DFT results

We ran r2SCAN on r2SCAN+rVV10 geometries on an unsupported (-111) nanosheet comprising 6 cationic layers of m-HfO$_2$ (P21/c) (with 2 H2O taken up on each face, doped with 2 N for O and 1 O vacancy per 44 Å² cell, dopants in the outermost cation layer) (remark: not checked against measurements) and found that its nitrogen doping energy ΔE for film + NH$_3$ → doped film + H$_2$O is 1.173 eV per N.